Calculated properties

one adsorbed hafnium atom on the (0001) surface of Hf
functional: PBEsol
nearest-neighbour distance to Hf at the preferred adsorption site: 2.76 Å
adatom height at the lowest-energy site, relative to the outermost atom of the clean surface: 2.12 Å
magnitude of the adatom's Hirshfeld magnetic moment (spin only) at the lowest-energy site: 0.00 Bohr magnetons